First-principles data

With HSE06 on r2SCAN geometries, we obtain for an In atom (neighbours O at 2.05, 2.11 and 2.18 Å; nearest metal Zn at 3.30 Å; 2.51 Å from the defect) with the most spin in its sphere at an O vacancy holding one H (charge 0; as H on metal; the missing O was bonded to 3 In and 1 Ga; nearest metals Ga at 1.9 Å, In at 2.3 Å, In at 2.5 Å, In at 2.8 Å and In at 2.9 Å) in a-InGaZnO₄ (low density, 5.53 g/cc) (remark: not checked against measurements; a learned potential made the glass; this method's Ga and In couplings were 30 to 70% too small in two measured radicals; the isotropic part lacks core polarization; this form is never the stable one in HSE06) a ¹¹⁵In isotropic hyperfine coupling constant of 5735 MHz, a smallest-magnitude principal value of the ¹¹⁵In hyperfine tensor of 5619 MHz, a second-strongest principal hyperfine coupling to the indium-115 nucleus of 5625 MHz and a ¹¹⁵In HFCC (largest-magnitude principal component) of 5963 MHz.
Calculations on w-GaN with a 180° domain wall on (101̄0) (zigzag 180° wall with IDB* atomic structure, +5% biaxial strain ⊥ Ps) with r2SCAN+rVV10 yield a ⟨d(Ga)⟩ in the domain interior of 1.995 angstrom, an average gallium bond length at the domain wall of 1.994 angstrom and a d_mean(Ga) at the domain-wall-motion transition state of 2.012 angstrom.
Calculations on OH* → H* + O* on Ir(211) with harmonic transition-state theory on rev-vdW-DF2 (remark: this method missed its lab check on barriers) yield a 200 °C forward rate constant, log10(k/s⁻¹) of 4.5, a 300 °C forward rate constant, log10(k/s⁻¹) of 5.9, a 400 °C forward rate constant, log10(k/s⁻¹) of 7.0 and a log10 of the backward rate constant in site⁻¹ s⁻¹ at 300 °C and unit coverages of 2.6.
Calculations on gaseous Sn(NEtMe)4 (name: tetrakis(ethylmethylamido)tin) with ωB97X-D3(BJ) yield a charge on the Sn atom from Hirshfeld population analysis (HPA) of 0.64 e, a least positive Hirshfeld charge on one ethylmethylamido ligand of -0.17 e and a most positive Hirshfeld charge on one ethylmethylamido ligand of -0.15 e.